First-principles data

| Crystal | Space group | Theory | Total magnetic moment per atom [μB per atom] |
|---|---|---|---|
| BaSr2RhO5 | Immm | r2SCAN | 0.00 |
| Ga2ZrBr6 | P2_1/c | r2SCAN+rVV10 | 0.00 |
| CaMn4Au3O12 | Im-3 | r2SCAN+U | 0.75 |
| CaNb3O6 | P6_322 | PBEsol | 0.00 |
| MoPt2Al7 | I4/mmm | r2SCAN | 0.00 |
| CsTl4I5 | I4/m | r2SCAN+rVV10 | 0.00 |
| 3C-silicon carbide | F-43m | r2SCAN+rVV10 | 0.00 |
| Rb2ZrI6 | P4/mnc | r2SCAN+rVV10 | 0.00 |
| Rb3CoO3(O2) | P2_1/m | r2SCAN+U | 0.00 |
| Ba3CaBi2 | P4/mmm | r2SCAN | 0.00 |
| Ca5V4O9 | C2/m | PBEsol | 0.00 |
| LiN2 | P6_3/mmc | r2SCAN | 0.00 |